Computed values

Crystal; Space group; Method; Result
Cu6ZnSn; P-6m2; r2SCAN; "interband contribution to ε2 at 3 eV 8.3; interband contribution to ε2 at 5 eV 6.6"
NdAl2Ge2; P-3m1; r2SCAN; "interband contribution to ε2 at 0.5 eV 2.0; interband contribution to ε2 at 0.75 eV 13; interband contribution to ε2 at 1 eV 27; interband contribution to ε2 at 1.25 eV 16; interband contribution to ε2 at 1.5 eV 14; interband contribution to ε2 at 2 eV 13"
La2Ni4BiAs3; P-4m2; r2SCAN; "interband contribution to ε2 at 0.5 eV 78; interband contribution to ε2 at 0.75 eV 32; interband contribution to ε2 at 1 eV 25; interband contribution to ε2 at 1.25 eV 19; interband contribution to ε2 at 1.5 eV 14; interband contribution to ε2 at 2 eV 15"
Y2HfAlN; P4/mmm; r2SCAN; "interband contribution to ε2 at 3 eV 12; interband contribution to ε2 at 5 eV 6.6"
Ca2Rh3GaSi4; P-4m2; r2SCAN; "interband contribution to ε2 at 3 eV 10; interband contribution to ε2 at 5 eV 6.6"
Ba3BiAs; Cmmm; r²SCAN+rVV10; "interband contribution to ε2 at 0.5 eV 1.7; interband contribution to ε2 at 0.75 eV 1.3; interband contribution to ε2 at 1 eV 1.3; interband contribution to ε2 at 1.25 eV 2.3; interband contribution to ε2 at 1.5 eV 5.5; interband contribution to ε2 at 2 eV 5.9"
Ca2RuGa; R3m; r²SCAN+rVV10; "interband contribution to ε2 at 3 eV 5.6; interband contribution to ε2 at 5 eV 2.8"
PdRhTe; Pnma; r2SCAN; "interband contribution to ε2 at 0.5 eV 59; interband contribution to ε2 at 0.75 eV 45; interband contribution to ε2 at 1 eV 29; interband contribution to ε2 at 1.25 eV 28; interband contribution to ε2 at 1.5 eV 22; interband contribution to ε2 at 2 eV 20"